Computed values

Formula, Symmetry, Case, Theory, Remark, Result
hexagonal Zr, P63/mmc, "cleavage along the (11-20) plane, cut across the 1.62 Å interlayer gap", r²SCAN, r2SCAN probably overstates the clean faces' magnetism, tensile stress across the cleavage plane when rigidly opened by 1.4 Å 14.4 GPa; tensile stress across the cleavage plane when rigidly opened by 1.9 Å 10.4 GPa; tensile stress across the cleavage plane when rigidly opened by 2.6 Å 6.04 GPa; tensile stress across the cleavage plane when rigidly opened by 3.6 Å 2.35 GPa
tetragonal TiO2, P42/mnm, "cleavage along the (111) plane, rutile structure, corrugated cleavage with 0.24 Å interlock, O termination on both fracture faces", r²SCAN, "this cut was chosen for its relaxed work, and a flat one may break fewer bonds", tensile stress across the cleavage plane when rigidly opened by 1.05 Å 30.6 GPa; tensile stress across the cleavage plane when rigidly opened by 1.4 Å 21.9 GPa; tensile stress across the cleavage plane when rigidly opened by 1.9 Å 12.7 GPa; tensile stress across the cleavage plane when rigidly opened by 2.6 Å 5.37 GPa; tensile stress across the cleavage plane when rigidly opened by 3.6 Å 1.33 GPa
hexagonal Al3Ir, P63/mmc, "cleavage along the (10-10) plane, Na3As structure type, cut within an atomic plane whose atoms are divided between the two surfaces, both surfaces Al-terminated", r²SCAN, "this cut was chosen for its relaxed work, and a flat one may break fewer bonds", tensile stress across the cleavage plane when rigidly opened by 0.15 Å 12.8 GPa; tensile stress across the cleavage plane when rigidly opened by 0.3 Å 18.8 GPa; tensile stress across the cleavage plane when rigidly opened by 0.45 Å 20.7 GPa; tensile stress across the cleavage plane when rigidly opened by 0.6 Å 20.2 GPa; tensile stress across the cleavage plane when rigidly opened by 0.8 Å 17.8 GPa; tensile stress across the cleavage plane when rigidly opened by 1.05 Å 12.5 GPa
hexagonal SiC, P63mc, "cleavage along the (11-20) plane, 4H crystal, fracture plane between layers originally 1.54 Å apart, Si and C surface atoms on each half", r²SCAN, -, tensile stress across the cleavage plane when rigidly opened by 1.05 Å 43.4 GPa; tensile stress across the cleavage plane when rigidly opened by 1.4 Å 27.0 GPa; tensile stress across the cleavage plane when rigidly opened by 1.9 Å 11.2 GPa; tensile stress across the cleavage plane when rigidly opened by 2.6 Å 3.18 GPa; tensile stress across the cleavage plane when rigidly opened by 3.6 Å 0.62 GPa